DMAS adsorption on bare TaC(100), non-dissociative adsorption, θ = 0.78 nm⁻²
functional: vdW-DF2
shortest Si_ads–C_surf bond distance: 1.84 angstrom